DFT results

Hg_Pd× (11-fold site) in Pd5HgAs [P4/mmm, tetragonal] (28-atom cell) was studied in r²SCAN+D3(BJ)-ATM, where its density of states N(E) averaged over approximately EF ± 0.4 eV equals 0.284 states/eV per atom.
A neutral O vacancy (site 2 of 2) in Ti6C2NO3 [C2/m] (36-atom cell) was studied in SG4, where its density of states N(E) averaged over approximately EF ± 0.4 eV equals 0.436 states/eV per atom.